First-principles data

Q: What does r2SCAN give for LaScNi2Ga2 (space group P-3m1)?
A: The nearest neighbours (Ni–Ga) is 2.47 Å, the nearest neighbours (Sc–Ni) is 2.79 Å and the nearest neighbours (La–Ga) is 3.26 Å.

Task: estimate the r²SCAN+U result for NaNpP2O7 (space group C2).
Answer: nearest neighbours (P–O) 1.52 Å, nearest neighbours (Np–O) 2.34 Å and nearest neighbours (Na–O) 2.39 Å